Computed values

[r²SCAN] SiC: 4H-SiC with 1 Al and 2 C added, and 2 Si removed, in charge state −1, structure c8959f: energy from the start = -0.89 eV
[PBEsol] HfO2: monoclinic HfO2 with 2 Al added, and 2 Hf and 1 O removed, structure 9b6ef9: energy from the start = 0.28 eV
[PBEsol] Al2O3: α-Al2O3 with 1 C and 1 H added, and 1 Al and 2 O removed, in charge state +2, structure b57cae: energy from the start = -0.21 eV
[PBEsol] Ru: the Ru(0001) surface with 1 O, 2 Ru and 1 H added, structure 11d5b7: energy from the start = -0.52 eV
[PBEsol] Si: the Si(001) surface with 2 B, 1 Si and 3 H added, structure 2835ab: energy from the start = -0.63 eV
[r²SCAN] SiO2: α-quartz with 1 Al and 1 H added, and 2 O and 1 Si removed, in charge state +2, structure 96ef3a: energy from the start = -1.99 eV
[PBEsol] InP: InP with 1 Mg, 1 P and 1 Zn added, and 2 In removed, in charge state −1, structure 1898fd: energy from the start = 1.60 eV
[PBEsol] AlN: AlN with 1 Sc and 2 H added, and 1 Al removed, in charge state +2, structure 7c916d: energy from the start = 0.44 eV
[PBEsol] BN: monolayer hexagonal BN with 2 C and 1 Si added, and 1 B and 1 N removed, structure abffad: energy from the start = -2.74 eV
[r²SCAN] GaN: GaN with 2 N and 2 H added, in charge state +2, structure 43a6ac: energy from the start = -4.13 eV
[PBEsol] WS2: monolayer WS2 with 1 S and 3 H added, structure 55f486: energy from the start = -2.55 eV
[PBEsol] MoS2: monolayer MoS2 with 1 Mo and 3 Si added, structure 748e3c: energy from the start = 1.85 eV